DFT results

ordered KLiSe0.5S0.5 (space group P4mm, #99)
functional: r2SCAN meta-GGA
enthalpy of formation: -1.41 eV atom⁻¹

KTl3(SeO3)2 (space group C2/m, #12)
functional: r2SCAN meta-GGA
enthalpy of formation: -1.08 eV atom⁻¹